Calculated properties

Task: estimate the r2SCAN ΔSCF on r2SCAN+rVV10 geometries result for a surface Al atom (bonded to 3 O, and to Cl of the adsorbate; 0.5 Å above the adsorbate-free surface's top heavy atom) beside reacted SiMeCl3 (split into CH3Cl2Si (on Al and O) and Cl (on Al)) on bare α-Al2O3(0001) (coverage 0.73 per nm²) (remark: its lab check passed, but had no case like this; its calibration, in a metal, may not carry over; other products may be lower).
Answer: Al 2p3/2 XPS peak position on a binding-energy scale zeroed at the adsorbate-free surface's vacuum level and calibrated with one measured line 77.90 eV